{"formula": "orthorhombic Pb5SnSe6", "sg": "Amm2, no. 38", "case": "free-standing 2D crystal, 1 layer", "xc": "rev-vdW-DF2", "remark": "doubtful", "hole mass (harmonic mean over directions) [m_e]": 0.130}
{"formula": "monoclinic SrSnS2", "sg": "P2_1/m, no. 11", "xc": "optB86b-vdW", "hole mass (harmonic mean over directions) [m_e]": 0.193}
{"formula": "Ba2Zn2PAsO", "sg": "Cm", "xc": "r²SCAN", "remark": "doubtful", "hole mass (harmonic mean over directions) [m_e]": 0.504}
{"formula": "orthorhombic Ca2BiSbO7", "sg": "Imma, no. 74", "xc": "GGA-PBEsol", "remark": "doubtful", "hole mass (harmonic mean over directions) [m_e]": 1.825}
{"formula": "LiZrRhPb", "sg": "F-43m", "xc": "LDA", "remark": "doubtful", "hole mass (harmonic mean over directions) [m_e]": 0.938}
{"formula": "InSc2AlO6", "sg": "Cm", "xc": "LDA", "hole mass (harmonic mean over directions) [m_e]": 2.916}
{"formula": "monoclinic PbCdSn2Se4", "sg": "C2/m, no. 12", "xc": "LDA", "remark": "doubtful: the gap is so narrow that the bands may be inverted", "hole mass (harmonic mean over directions) [m_e]": 0.164}
{"formula": "tetragonal KNa2VO4", "sg": "I-42m, no. 121", "xc": "MS0", "remark": "doubtful", "hole mass (harmonic mean over directions) [m_e]": 4.229}
{"formula": "RbKSb2S4", "sg": "C2", "xc": "r²SCAN", "hole mass (harmonic mean over directions) [m_e]": 1.145}
{"formula": "monoclinic CsRbK2Pt2Te4", "sg": "C2, no. 5", "xc": "LDA", "remark": "doubtful", "hole mass (harmonic mean over directions) [m_e]": 0.850}
{"formula": "orthorhombic CsKAs3", "sg": "Fmmm, no. 69", "xc": "TASK", "hole mass (harmonic mean over directions) [m_e]": 0.735}
{"formula": "monoclinic InAlGa3P3As2", "sg": "Cm, no. 8", "xc": "r²SCAN", "hole mass (harmonic mean over directions) [m_e]": 0.226, "energy of mixing from InAl4P3As2 and InGa4P3As2 in the Imm2 structure [meV/atom]": 5.523}
{"formula": "AgGaP2Se4S2", "sg": "C2", "xc": "r2SCAN+D3(BJ)", "remark": "doubtful", "hole mass (harmonic mean over directions) [m_e]": 1.012}
{"formula": "monoclinic ScBi3Se6", "sg": "P2_1/m, no. 11", "xc": "r²SCAN", "hole mass (harmonic mean over directions) [m_e]": 1.004, "shear modulus (Hill average) [GPa]": 10.07, "Young's modulus (Hill average) [GPa]": 27.29, "Poisson's ratio (Hill average)": 0.355, "longitudinal speed of sound in a polycrystal [km/s]": 2.577}
{"formula": "monoclinic Cd2Zn6Se5STe2", "sg": "Cm, no. 8", "xc": "r²SCAN", "hole mass (harmonic mean over directions) [m_e]": 0.286, "energy of mixing from CdZn3Se3Te and CdZn3S3Te in the Imm2 structure [meV/atom]": 1.565}
{"formula": "LiBaAlF6", "sg": "P312", "xc": "LDA", "remark": "doubtful", "hole mass (harmonic mean over directions) [m_e]": 3.161}
{"formula": "Al2PAs", "sg": "I-42d", "xc": "WC", "hole mass (harmonic mean over directions) [m_e]": 0.288}
{"formula": "rhombohedral CsRb2Ag3As2", "sg": "R-3m, no. 166", "xc": "r²SCAN", "remark": "doubtful", "hole mass (harmonic mean over directions) [m_e]": 0.845}
{"formula": "monoclinic ordered PtSe0.25S1.75", "sg": "Pm, no. 6", "xc": "rev-vdW-DF2", "hole mass (harmonic mean over directions) [m_e]": 1.307, "energy of mixing from PtS2 and PtSe2 in the R-3m structure [meV/atom]": 2.779}
{"formula": "monoclinic CaPb2O2Cl2", "sg": "C2/m, no. 12", "xc": "rVV10", "remark": "doubtful", "hole mass (harmonic mean over directions) [m_e]": 3.757}
{"formula": "monoclinic In2Al3PAs4", "sg": "Cm, no. 8", "xc": "TM", "hole mass (harmonic mean over directions) [m_e]": 0.378}
{"formula": "rhombohedral TlAsTe2", "sg": "R3m, no. 160", "xc": "BEEF-vdW", "hole mass (harmonic mean over directions) [m_e]": 0.374}
{"formula": "monoclinic K2TeBr4I2", "sg": "C2/m, no. 12", "xc": "GGA-PBEsol", "hole mass (harmonic mean over directions) [m_e]": 1.025, "shear modulus (Hill average) [GPa]": 3.30, "Young's modulus (Hill average) [GPa]": 8.99, "Poisson's ratio (Hill average)": 0.363, "longitudinal speed of sound in a polycrystal [km/s]": 1.964}
{"formula": "monoclinic Hg2Al7InSb8Te2", "sg": "Pm, no. 6", "xc": "r²SCAN", "hole mass (harmonic mean over directions) [m_e]": 0.174, "energy of mixing from HgIn4Sb4Te and HgAl4Sb4Te in the R3m structure [meV/atom]": 1.955}
{"formula": "tetragonal CaAl2Te4", "sg": "I422, no. 97", "xc": "GGA-PBEsol", "hole mass (harmonic mean over directions) [m_e]": 0.273, "shear modulus (Hill average) [GPa]": 16.29, "Young's modulus (Hill average) [GPa]": 41.53, "elastic constant C11 [GPa]": 38.66, "elastic constant C12 [GPa]": 26.52}
{"formula": "VTeI", "sg": "P21/m", "xc": "r2SCAN+D3(BJ)", "hole mass (harmonic mean over directions) [m_e]": 1.123, "largest spin moment on one atom [μB]": 2.134}
{"formula": "tetragonal Sr2SbBr", "sg": "I4_1/amd, no. 141", "xc": "OFR2", "hole mass (harmonic mean over directions) [m_e]": 0.501}
{"formula": "tetragonal BeIn2GeN4", "sg": "I-42m, no. 121", "xc": "GGA-PBEsol", "hole mass (harmonic mean over directions) [m_e]": 0.254}
{"formula": "Ba2Ca2Ag4TeS3F4", "sg": "I4mm", "xc": "r²SCAN", "hole mass (harmonic mean over directions) [m_e]": 0.746, "energy of mixing from BaCaAg2Te2F2 and BaCaAg2S2F2 in the P4mm structure [meV/atom]": 27.31}
{"formula": "tetragonal Zn4SSeTe2", "sg": "I-42m, no. 121", "xc": "HSE", "hole mass (harmonic mean over directions) [m_e]": 0.281}
{"formula": "HfZrSiGeO8", "sg": "I-4m2", "xc": "WC", "hole mass (harmonic mean over directions) [m_e]": 2.732}
{"formula": "monoclinic HfPtS3Se", "sg": "Pm, no. 6", "xc": "r2SCAN+D3(BJ)", "remark": "doubtful", "hole mass (harmonic mean over directions) [m_e]": 1.057}